DFT results

crystal; space group; system; theory; E_vac − E_F [eV]
hexagonal Zr2Fe3Si; P6_3/mmc; (10-10) face, thickness t = 12.8 Å; DFT-HSE06; 3.8
tetragonal CaPdNiP2; I-4m2; (1 0 0) face, thickness t = 8.0 Å; DFT (LDA); 4.2